First-principles data

Within PBEsol on HSE06 geometries, a Si dangling bond (backed by three O) with added F (charge 0; 3.9 Å into the amorphous SiO2 from the interface; nearest its centre are Si at 0.8 Å, F at 0.8 Å and O at 2.0 Å) in a stack of SiO2 on Si(001) (model 3) (remark: atoms' shifts narrowly missed their lab check; one small model of the interface) is found to have an initial-state Si 2p binding energy shift due to the defect, for a single atom 0.8 Å from the defect centre of 0.63 eV, a defect-induced ΔEB(O 1s) (initial state, averaged over 3 atoms 2.0 Å from the defect center) of 0.14 eV, an initial-state Si 2p binding energy shift due to the defect, for a single atom 3.2 Å from the defect centre of 0.05 eV, an initial-state O 1s binding energy shift due to the defect, for a single atom 3.2 Å from the defect centre of -0.01 eV, a defect-induced ΔEB(Si 2p) (initial state, averaged over 2 atoms 3.5 Å from the defect center) of 0.06 eV and an initial-state O 1s binding energy shift due to the defect, for a single atom 3.7 Å from the defect centre of -0.06 eV.